We ran PBE0-D3(BJ) on r2SCAN+rVV10 geometries on one CO molecule in porous organosilicate glass (SiCOH) with two methyl groups to three Si (modelled as Si27C18O45H54) (remark: not checked against measurements; the glass is a bond-switching model; in some cells what the saddle joins is unconfirmed, or a lower path may be missing, or the top is approximate, as no saddle converged, or the gas only turns or shifts at the saddle) and found that its median permeation barrier over 5 cells (highest point on the lowest-barrier path through the glass, relative to the free gas) is -0.15 eV and its median of ETS − E_min for diffusion over 5 cells (TS: highest point of the easiest path through the glass, min: lowest-energy site) is 0.09 eV.
We ran r2SCAN+rVV10 on one NO molecule in SiO2 glass (at one cell's bottleneck, in a ring of 7 Si and 7 O atoms, centred 2.22 Å from the nearest atom of the undisturbed glass, closest contact N to O 2.51 Å) (remark: not checked against measurements; a learned potential made the glass; the search can miss sites where the gas takes an electron or reacts) and found that its permeation activation energy EP (maximum along the most favorable pathway through the glass, measured from the free gas) is 0.46 eV, its diffusion barrier (highest point on the lowest-barrier path through the glass, relative to the lowest-energy site) is 0.82 eV and its change in the permeation barrier due to zero-point motion is 0.05 eV.
When one CO2 molecule in organosilicate glass (SiCOH) with CH3/Si = 1 (Si22C22O33H66 model) (at one cell's bottleneck, centred 0.97 Å from the nearest atom of the undisturbed glass, closest contact O to H 2.51 Å) is calculated with r2SCAN on r2SCAN+rVV10 geometries (remark: not checked against measurements; the glass is a bond-switching model; a lower path may be missing), the permeation activation energy EP (maximum along the most favorable pathway through the glass, measured from the free gas) is 0.28 eV and the diffusion barrier (highest point on the lowest-barrier path through the glass, relative to the lowest-energy site) is 0.41 eV.
We ran rev-vdW-DF2 on r2SCAN+rVV10 geometries on one Kr atom in Si3N4 glass (at one cell's bottleneck, in a ring of 6 Si and 6 N atoms, centred 1.71 Å from the nearest atom of the undisturbed glass, closest contact Kr to N 2.45 Å) (remark: not checked against measurements; a learned potential made the glass; bonds of the glass change) and found that its permeation activation energy EP (maximum along the most favorable pathway through the glass, measured from the free gas) is 8.19 eV and its diffusion barrier (highest point on the lowest-barrier path through the glass, relative to the lowest-energy site) is 6.56 eV.
We ran PBE0-D3(BJ) on r2SCAN+rVV10 geometries on one N2 molecule in amorphous BN with sp² bonding (at one cell's bottleneck, in a ring of 8 B and 8 N atoms, centred 2.1 Å from the nearest atom of the undisturbed glass, closest contact N to B 1.97 Å) (remark: not checked against measurements; the glass is a bond-switching model; for the intact gas, which may also react with the glass) and found that its permeation activation energy EP (maximum along the most favorable pathway through the glass, measured from the free gas) is 1.67 eV and its diffusion barrier (highest point on the lowest-barrier path through the glass, relative to the lowest-energy site) is 1.56 eV.
We ran r2SCAN on r2SCAN+rVV10 geometries on one HCl molecule in hydrogenated a-SiCN containing 39 atom % H (Si36N22C28H54 supercell) (at one cell's bottleneck, centred 0.98 Å from the nearest atom of the undisturbed glass, closest contact H to H 2.05 Å) (remark: not checked against measurements; the glass is a bond-switching model; for the intact gas, which may also react with the glass; the gas reacts beyond the saddle) and found that its permeation activation energy EP (maximum along the most favorable pathway through the glass, measured from the free gas) is 1.98 eV and its diffusion barrier (highest point on the lowest-barrier path through the glass, relative to the lowest-energy site) is 2.20 eV.
We ran r2SCAN on r2SCAN+rVV10 geometries on one Xe atom in hydrogenated a-SiCN containing 21 atom % H (Si46N32C26H28 supercell) (at one cell's bottleneck, in a ring of 10 Si, 5 C and 5 N atoms, centred 1.66 Å from the nearest atom of the undisturbed glass, closest contact Xe to H 2.37 Å) (remark: not checked against measurements; the glass is a bond-switching model; counted from a lower form of the glass) and found that its permeation activation energy EP (maximum along the most favorable pathway through the glass, measured from the free gas) is 4.34 eV and its diffusion barrier (highest point on the lowest-barrier path through the glass, relative to the lowest-energy site) is 4.29 eV.
When one NO molecule in hydrogenated amorphous carbon (a-C:H) with 36% H (modelled as C96H54) (at one cell's bottleneck, in a ring of 26 C atoms, centred 1.38 Å from the nearest atom of the undisturbed glass, closest contact N to H 1.56 Å) is calculated with r2SCAN on r2SCAN+rVV10 geometries (remark: not checked against measurements; the glass is a bond-switching model; the search can miss sites where the gas takes an electron or reacts; the barrier is only a lower bound for its path), the permeation activation energy EP (maximum along the most favorable pathway through the glass, measured from the free gas) is 1.77 eV and the diffusion barrier (highest point on the lowest-barrier path through the glass, relative to the lowest-energy site) is 1.90 eV.
We ran rev-vdW-DF2 on r2SCAN+rVV10 geometries on one H2O molecule in a-SiN:H with 20 at.% H (Si44N62H26 model) (remark: not checked against measurements; the glass is a bond-switching model; for the intact gas, which may also react with the glass; may be too low, as a cell with no path isn't counted; in some cells the gas reacts beyond the saddle) and found that its median permeation barrier over 4 cells (highest point on the lowest-barrier path through the glass, relative to the free gas) is 1.38 eV and its median of ETS − E_min for diffusion over 4 cells (TS: highest point of the easiest path through the glass, min: lowest-energy site) is 2.02 eV.
When one CO2 molecule in amorphous SiBCN containing 8 atomic percent hydrogen (modeled as Si28B24N54C8H10) (at one cell's bottleneck, in a ring of 7 Si, 4 B, 1 C and 10 N atoms, centred 2.17 Å from the nearest atom of the undisturbed glass, closest contact O to H 2.05 Å) is calculated with rev-vdW-DF2 on r2SCAN+rVV10 geometries (remark: not checked against measurements; the glass is a bond-switching model; for the intact gas, which may also react with the glass), the permeation activation energy EP (maximum along the most favorable pathway through the glass, measured from the free gas) is 1.02 eV and the diffusion barrier (highest point on the lowest-barrier path through the glass, relative to the lowest-energy site) is 1.51 eV.
When one CO molecule in phosphosilicate glass (P/Si molar ratio 0.125, simulated as Si32P4O74) (at one cell's bottleneck, in a ring of 9 Si, 1 P and 10 O atoms, centred 2.22 Å from the nearest atom of the undisturbed glass, closest contact C to O 2.46 Å) is calculated with r2SCAN+rVV10 (remark: not checked against measurements; the glass is a bond-switching model), the permeation activation energy EP (maximum along the most favorable pathway through the glass, measured from the free gas) is 0.88 eV, the diffusion barrier (highest point on the lowest-barrier path through the glass, relative to the lowest-energy site) is 1.25 eV and the change in the permeation barrier due to zero-point motion is 0.05 eV.
We ran rev-vdW-DF2 on r2SCAN+rVV10 geometries on one NH3 molecule in Si42C10O64 model of amorphous silicon oxycarbide containing 9 at.% carbon and no hydrogen (at one cell's bottleneck, in a ring of 9 Si and 9 O atoms, centred 2.39 Å from the nearest atom of the undisturbed glass, closest contact H to O 2.17 Å) (remark: not checked against measurements; the glass is a bond-switching model; for the intact gas, which may also react with the glass) and found that its permeation activation energy EP (maximum along the most favorable pathway through the glass, measured from the free gas) is 0.00 eV and its diffusion barrier (highest point on the lowest-barrier path through the glass, relative to the lowest-energy site) is 1.07 eV.
When one CO molecule in Si4O5N2 glass (at one cell's bottleneck, in a ring of 6 Si, 1 N and 5 O atoms, centred 1.98 Å from the nearest atom of the undisturbed glass, closest contact C to O 2.39 Å) is calculated with r2SCAN on r2SCAN+rVV10 geometries (remark: not checked against measurements; a learned potential made the glass; for the intact gas, which may also react with the glass), the permeation activation energy EP (maximum along the most favorable pathway through the glass, measured from the free gas) is 1.84 eV.
We ran rev-vdW-DF2 on r2SCAN+rVV10 geometries on one CO molecule in amorphous SiOCN with 11% H (modelled as Si40O40N18C10H14) (at one cell's bottleneck, in a ring of 7 Si, 2 N and 5 O atoms, centred 1.76 Å from the nearest atom of the undisturbed glass, closest contact C to O 2.35 Å) (remark: not checked against measurements; the glass is a bond-switching model; for the intact gas, which may also react with the glass) and found that its permeation activation energy EP (maximum along the most favorable pathway through the glass, measured from the free gas) is 2.03 eV and its diffusion barrier (highest point on the lowest-barrier path through the glass, relative to the lowest-energy site) is 2.40 eV.
We ran r2SCAN on r2SCAN+rVV10 geometries on one HF molecule in hydrogenated a-SiC containing 42 atom % H (Si40C44H60 supercell) (at one cell's bottleneck, centred 1.34 Å from the nearest atom of the undisturbed glass, closest contact H to H 1.24 Å) (remark: not checked against measurements; the glass is a bond-switching model) and found that its permeation activation energy EP (maximum along the most favorable pathway through the glass, measured from the free gas) is 0.22 eV and its diffusion barrier (highest point on the lowest-barrier path through the glass, relative to the lowest-energy site) is 0.53 eV.
We ran r2SCAN+rVV10 on one N2 molecule in B- and P-doped silica glass with B:P:Si = 3:2:14 (simulated as Si28B6P4O75) (at one cell's bottleneck, in a ring of 7 Si, 1 B, 3 P and 11 O atoms, centred 2.39 Å from the nearest atom of the undisturbed glass, closest contact N to O 2.58 Å) (remark: not checked against measurements; the glass is a bond-switching model) and found that its permeation activation energy EP (maximum along the most favorable pathway through the glass, measured from the free gas) is 0.48 eV, its diffusion barrier (highest point on the lowest-barrier path through the glass, relative to the lowest-energy site) is 0.76 eV and its change in the permeation barrier due to zero-point motion is 0.05 eV.